When Ru3Ir2Si5 (C2/m) is calculated with r²SCAN, the average distance from the Ru site to its first coordination shell is 2.619 Å.
When Ru2Mo2Si3Ge (P4mm) (on the lattice of Co2Mo2Si3Ge) is calculated with r²SCAN (remark: doubtful: a label or description may not fit the structure that was computed), the average distance from the Ru site to its first coordination shell is 2.619 Å.